{"formula": "bismuth-I", "case": "biaxially strained by +1.6% in the (11-20) plane", "xc": "LDA", "remark": "without LO-TO splitting", "highest zone-center phonon [cm-1]": 99, "measured": "unstrained Bi (rhombohedral, R-3m): highest zone-centre phonon 90 cm⁻¹ (single crystal, 300 K, Raman scattering)"}
{"formula": "ScAgCuAl", "sg": "F-43m", "xc": "PBEsol", "elastic constant C44 [GPa]": 58.29, "Drude plasma energy (mean over directions) [eV]": 4.979, "resistivity times mean free path, ρλ (mean over directions) [10⁻¹⁶ Ω m²]": 12.79, "Poisson's ratio (Hill average)": 0.349, "longitudinal speed of sound in a polycrystal [km/s]": 5.064, "transverse speed of sound in a polycrystal [km/s]": 2.440}
{"formula": "MoSi2-type Au2Al", "sg": "I4/mmm", "case": "+3% biaxial strain in the (110) plane", "xc": "HSE06", "volume [Å³/atom]": 16.7}
{"formula": "Ba4AgAs", "sg": "P2/m", "xc": "r2SCAN+D3(BJ)", "remark": "without LO-TO splitting", "highest zone-center phonon [cm-1]": 131}
{"formula": "Cs2Sb2STe2Se", "sg": "P1", "xc": "optB86b-vdW", "hole mass (harmonic mean over directions) [m_e]": 1.312}
{"formula": "BaPbSO6", "sg": "P312", "xc": "HISS+SOC", "volume [Å³/atom]": 14.2}
{"formula": "InCl2Br", "sg": "C2/m", "xc": "r²SCAN", "theoretical band gap [eV]": 3.71}
{"formula": "CaAuAg", "sg": "Imm2", "xc": "PBEsol", "bulk modulus [GPa]": 70}